At the r2SCAN+rVV10 level, F7NbSc (P2_1) shows a net moment of 0.00 μB per atom.

At the DFT-r2SCAN level, MnSi8W3 (P4/mmm) shows a bulk modulus of 219 GPa.